Simulation summary

Task: estimate the revPBE result for a sheet of WSe2 (on the lattice of WS2).
Answer: calculated band gap 1.47 eV

Task: estimate the DFT-r2SCAN result for orthorhombic ordered W0.5Mo0.5O3 [Amm2].
Answer: calculated band gap 1.77 eV